First-principles data

bare Rh(111), ordered monolayer of the carboxylic acid C12H24O3 (R-COOH → RCOO* + ½ H2, R = 11-hydroxyundecyl)
functional: optB88-vdW on rev-vdW-DF2 geometries
remark: this kind of calculation missed its lab check
packing density with the lowest energy per molecule among 4.02, 4.6 and 5.36: 4.02 molecules/nm²

hydroxylated rutile SnO2(110), with 4.7 terminal OH and 4.7 bridging OH per nm², ordered monolayer of the silanetriol C10H7F17O3Si (O-H* + R-Si(OH)3 → O-Si(OH)2R* + H2O, R = 1H,1H,2H,2H-perfluorodecyl)
functional: rev-vdW-DF2
remark: this kind of calculation missed its lab check; sensitive to the slab's thickness; the silanes aren't cross-linked
surface density that minimises the energy per molecule, of the two values 2.33 and 3.11: 3.11 molecules/nm²